Calculated properties

Compound  Symmetry  Functional  Remark  Bulk over shear modulus  Longitudinal sound speed [km/s]  Transverse sound speed [km/s]  Mean sound speed [km/s]  Debye temperature [K]  Minimum lattice thermal conductivity [W/(m K)]
La2Cu4GaSi3  P-4m2  DFT-r2SCAN  metallic, and in good metals electrons carry most of the heat  1.69  5.41  3.11  3.46  398  0.97